Calculated properties

Au [R-3m] | SOGGA | density of states within about 0.4 eV of the Fermi level 0.278 states/eV per atom
tantalum iridium silicide TaIrSi [#216], substitutional arsenic on the silicon site (AsSi), 1 in 16 | LDA | computed widest gap near the Fermi level 0.730 eV | computed gap between filled and empty levels 0.000 eV
KLuO2 [P63/mmc], (11-20) surface, 6.7 Å film | optPBE-vdW (remark: doubtful: it includes the strain energy of another functional's geometry) | surface energy 1.16 J/m²
intermetallic CaLa₂Ag₆ (101̄0) [#191], 14.3 Å film | PBEsol | surface energy 1.07 J/m²
intermetallic Ca₂Ir₄ZnGa₃ [#115] | HSE06 | density of states within about 0.4 eV of the Fermi level 0.290 states/eV per atom
HfNiCuIn [P-3m1] | PBEsol | density of states within about 0.4 eV of the Fermi level 0.525 states/eV per atom
Li₂BrI (110) [#122], 4.3 Å film | PBEsol (remark: doubtful: this method may have relaxed the cell to another structure than the given one) | surface energy 0.15 J/m²
MgLaPt2Al2 [P-3m1], (11-20) surface, 8.8 Å film | MGGAC | density of states within about 0.2 eV of the Fermi level 0.579 states/eV per atom
W₂S₃Te [#12], 2D form, 2 layers | GLLB-SC | hole mass (harmonic mean over directions) 0.781 m_e
InGa₅Se₂S₄ [#8], 2D form, 1 layer | LAK | computed smallest direct gap 3.029 eV
intermetallic TiCo₇Ni [#44] | SevenNet-0 (machine-learned potential) | bulk modulus 140 GPa
titanium vanadium carbide Ti₃VC₃ [#63], substitutional hafnium on the titanium site (Hf_Ti) (site 2 of 2), 1 in 12 | rev-vdW-DF2 | density of states within about 0.4 eV of the Fermi level 0.446 states/eV per atom
intermetallic CaCu₄Zn₄, (101) thin film, about 11 Å thick (on the ordered crystal's own axes), with Mn for the outermost Cu | r²SCAN | net moment 0.34 μB per atom
MgCd₃SeTe₃ [#38], substitutional bromine on the selenium site (BrSe), 1 in 4 | r²SCAN | lattice constant a 4.604 Å | lattice constant b 9.133 Å | lattice constant c 12.90 Å | mean distance from the doped site to its 4 nearest neighbours 2.948 Å | change in volume per atom 2.138 %
InGa₃Se₃S, 2D form | optB88-vdW | electron affinity 4.26 eV
barium lanthanum oxide Ba₅LaO₆ [#12], neutral vacancy on the barium sublattice (VBa) (site 3 of 3), 36-atom cell, from the pure elements | r²SCAN | defect formation energy 1.15 eV
intermetallic BaAg₃In (100) [#107], 10.0 Å film | MS-PBEl | density of states within about 0.2 eV of the Fermi level 0.389 states/eV per atom
Pd6CuIn [P4/mmm], Ag substituting for Pd (next to 2 Cu, 2 In and 8 Pd), 1 in 24 | HSE06 | density of states within about 0.4 eV of the Fermi level 0.588 states/eV per atom
beryllium zinc telluride BeZn₃Te₄ [#121], (100) surface plane, 14.9 Å film | r2SCAN+D3(BJ) | electron affinity 4.38 eV
palladium copper telluride PdCuTe₄ [#10], substitutional selenium on the tellurium site (SeTe) (next to 1 Cu and 2 Pd), 1 in 32 | vdW-DF3-opt2 (remark: doubtful: it includes the strain energy of another functional's geometry) | substitution energy 0.17 eV
barium scandium bismuth oxide Ba₄ScBi₃O₁₂ [#229], neutral vacancy on the oxygen sublattice (VO) (next to 2 Bi), 40-atom cell | HSE06 | density of states within about 0.4 eV of the Fermi level 0.048 states/eV per atom
intermetallic AuAg₃In₈ (111) [#221], 3.8 Å film | HSE06 (remark: doubtful) | density of states within about 0.2 eV of the Fermi level 0.517 states/eV per atom
ScYAsSb [#160] | SCAN+rVV10 | density of states within about 0.4 eV of the Fermi level 0.154 states/eV per atom
intermetallic TiNb₃ [#225], neutral titanium on the niobium site (TiNb) (next to 8 Nb), 32-atom cell, Ti-rich | r²SCAN | defect formation energy 0.21 eV
intermetallic CaLaBi₆ [#123] | r2SCAN+SOC | density of states within about 0.4 eV of the Fermi level 0.579 states/eV per atom
titanium palladium aluminum antimonide Ti₂Pd₂AlSb [#122], (110) surface plane, 6.4 Å film | mBEEF (remark: doubtful: it includes the strain energy of another functional's geometry) | surface energy 1.70 J/m²
cadmium mercury zinc selenide CdHg₂Zn₂Se₅ [#44], (100) surface plane, 6.2 Å film | PBEsol | ionization potential 5.21 eV
CsMgBr3 [P63/mmc], neutral Mg vacancy, 30-atom cell, from the pure elements | AM05 (remark: doubtful: it includes the strain energy of another functional's geometry) | defect formation energy 6.47 eV
α-triphosphorus pentanitride [#15], substitutional carbon on the nitrogen site (CN) (site 2 of 3), 1 in 20 | PBEsol | net spin moment of the cell 1 μB | largest spin moment on one atom 0.356 μB
barium mercury oxide Ba₂HgO₃ [#15] | HSE06 | energy of formation -1.86 eV per atom
intermetallic SrPd₄Ag [#216], substitutional zirconium on the strontium site (ZrSr), 1 in 4 | r²SCAN | substitution energy -0.30 eV
In₆AlP₃As₄ [#8], neutral vacancy on the phosphorus sublattice (VP) (site 2 of 3), 42-atom cell, from the pure elements | HSE06 (remark: doubtful: it includes the strain energy of another functional's geometry) | defect formation energy 0.05 eV